DFT results

According to r²SCAN+D3(BJ), GaSe (space group C2/m) has a mean distance d_avg of the 3 nearest atoms from the Se site of 2.465 Å.
At the r²SCAN+D3(BJ) level, InAl₂Se₃ (space group C2/m) shows a mean distance d_avg of the 3 nearest atoms from the Se site of 2.525 Å.